rhombohedral BiScO3(0001) surface [R-3] / DFT (r2SCAN) / surface formation energy 0.06 J/m²
orthorhombic Ca3AsN(121) surface [Pnma] / DFT (r2SCAN) / surface formation energy 0.94 J/m²
MgS [P4], (120) surface / DFT (r2SCAN) / surface formation energy 0.49 J/m²
wurtzite InAs(11-20) surface / r2SCAN+rVV10 / surface formation energy 0.63 J/m² [experimental value: InAs (F-43m): surface energy = 0.43 J/m² (single crystal, (110) face, indentation)]
Hf2SnN MAX phase [P63/mmc], (10-12) surface / DFT (r2SCAN) / surface formation energy 1.45 J/m²
Y10Ga2TeS7 [Pm], (010) surface / DFT (PBEsol) / surface formation energy 0.69 J/m²
monoclinic SmRu2Si2(103) surface [P2_1/m] / DFT (r2SCAN) / surface formation energy 1.74 J/m²
monoclinic Y7Ga16Sb(111) surface [Cm] / DFT (r2SCAN) / surface formation energy 0.85 J/m²
Zr5As3O [P63/mcm], (11-22) surface / DFT (r2SCAN) / surface formation energy 1.24 J/m²
TlFe(CO3)(TeO3) [P1], (001) surface / r2SCAN+U+rVV10 (remark: may be polar) / surface formation energy 0.28 J/m²
orthorhombic Cd3ZnO4(011) surface [Pmn2_1] / r2SCAN+rVV10 / surface formation energy 1.20 J/m²
monoclinic Li4Ca3AlPN6(20-1) surface [P2/m] / DFT (r2SCAN) / surface formation energy 0.72 J/m²
trigonal Ca4Fe14O25(10-10) surface [P321] / r2SCAN+U / surface formation energy 1.33 J/m²
tetragonal Ti2Co2SnTe(112) surface [I-42d], no spin / DFT (r2SCAN) (remark: may be polar) / surface formation energy 1.81 J/m²
orthorhombic K2ZnSe2(130) surface [Ibam] / r2SCAN+rVV10 / surface formation energy 0.35 J/m²
tetragonal Ru2AlSi(110) surface [P4/mmm] / DFT (r2SCAN) / surface formation energy 2.30 J/m²
triclinic Sr3La5Mn4Ta4O24(11-1) surface [P1] / DFT (r2SCAN) / surface formation energy 0.89 J/m²
monoclinic Ag3PbZn2O6(13-1) surface [C2/m] / DFT (r2SCAN) / surface formation energy 0.63 J/m²
rhombohedral Li2BiNbO6(01-15) surface [R3] / DFT (r2SCAN) / surface formation energy 0.97 J/m²
tetragonal ZrGa2Al(111) surface [I4/mmm] / DFT (r2SCAN) / surface formation energy 1.45 J/m²
Ir2SnSb [P-6m2], (11-20) surface / DFT (r2SCAN) / surface formation energy 1.45 J/m²
trigonal AgHgAl(10-13) surface [P-3m1] / DFT (r2SCAN) / surface formation energy 0.49 J/m²
monoclinic YCuI4(100) surface [C2/m] / r2SCAN+D4 / surface formation energy 0.12 J/m²
tetragonal Si2BP(211) surface [I-42d] / DFT (r2SCAN) (remark: may be polar) / surface formation energy 1.81 J/m²
tetragonal Hf2RuPdAs2(105) surface [I-42d] / DFT (r2SCAN) / surface formation energy 1.85 J/m²
HfTcSi2 [Pbam], (010) surface / DFT (r2SCAN) / surface formation energy 2.15 J/m²
trigonal Li32Hf16AsN31(0001) surface [P3m1] / DFT (r2SCAN) / surface formation energy 0.41 J/m²
Be2GaSi2N5 [C2221], (501) surface / DFT (r2SCAN) / surface formation energy 2.53 J/m²
Co2NbAl [P63/mmc], (10-10) surface / DFT (r2SCAN) / surface formation energy 2.71 J/m²
monoclinic Ba2PdPb(100) surface [P2_1/m] / DFT (PBEsol) / surface formation energy 0.49 J/m²
K2LiGdH6 [Fm-3m], (110) surface / DFT (r2SCAN) / surface formation energy 0.25 J/m²
CaPt2Ga2 [I4/mmm], (001) surface / DFT (r2SCAN) / surface formation energy 1.08 J/m²